Calculated properties

Task: estimate the PBEsol result for the neutral V$_{\mathrm{Sn}}$ defect in Pd$_{6}$Sn$_{2}$Te in P$\bar{6}$2m (cell size N$_{atoms}$ = 27).
Answer: electronic DOS in a window of about ±0.4 eV centered on the Fermi energy 0.351 states/eV per atom

Task: estimate the vdW-DF-cx result for YIr$_{3}$ in C2/m.
Answer: electronic DOS in a window of about ±0.4 eV centered on the Fermi energy 0.899 states/eV per atom

Task: estimate the r²SCAN result for Cd substituting for Zn in BaPtZn in P63/mmc (1 in 12).
Answer: electronic DOS in a window of about ±0.4 eV centered on the Fermi energy 0.416 states/eV per atom

Task: estimate the BLYP result for ZrAgZn$_{2}$ in Fm$\bar{3}$m.
Answer: electronic DOS in a window of about ±0.4 eV centered on the Fermi energy 0.443 states/eV per atom